* La2Mg4PdPt (space group Amm2): DFT-r2SCAN (ρλ)_max (worst transport axis) 44.4 ×10⁻¹⁶ Ω m²
* Mn<sub>2</sub>Bi<sub>3</sub> (space group R-3c, #167): DFT-r2SCAN (ρλ)_max (worst transport axis) 20.2 ×10⁻¹⁶ Ω m², transport spin polarization 29 %
* La2PdSi (space group P21/m): DFT-r2SCAN (ρλ)_max (worst transport axis) 42.2 ×10⁻¹⁶ Ω m²
* SmCoSi<sub>3</sub> (space group I4mm, #107): DFT-r2SCAN (ρλ)_max (worst transport axis) 20.8 ×10⁻¹⁶ Ω m²
* RhPtAl2 (space group P4/mmm): DFT-r2SCAN (ρλ)_max (worst transport axis) 24.2 ×10⁻¹⁶ Ω m²
* Ca<sub>2</sub>Pd<sub>4</sub>CuSb<sub>3</sub> (space group P-4m2, #115): DFT-r2SCAN (ρλ)_max (worst transport axis) 27.1 ×10⁻¹⁶ Ω m²
* TlCuPdCl<sub>5</sub> (space group C2/c, #15): r²SCAN+U+rVV10 (ρλ)_max (worst transport axis) 221 ×10⁻¹⁶ Ω m²
* La<sub>4</sub>BiAsSe<sub>2</sub> (space group P2/m, #10): r²SCAN+rVV10 (ρλ)_max (worst transport axis) 27.2 ×10⁻¹⁶ Ω m²
* Pd<sub>12</sub>CuIn<sub>3</sub> (space group P4/mmm, #123): DFT-r2SCAN (ρλ)_max (worst transport axis) 22.6 ×10⁻¹⁶ Ω m²
* Sc3SbPO (space group P21/m): DFT-r2SCAN (ρλ)_max (worst transport axis) 54.5 ×10⁻¹⁶ Ω m²
* HfZr<sub>2</sub>NiPd<sub>3</sub>As<sub>4</sub> (space group Pm, #6): DFT-r2SCAN (ρλ)_max (worst transport axis) 237 ×10⁻¹⁶ Ω m²
* SrCa<sub>2</sub>AlO (space group P4/mmm, #123): DFT-r2SCAN (ρλ)_max (worst transport axis) 104 ×10⁻¹⁶ Ω m²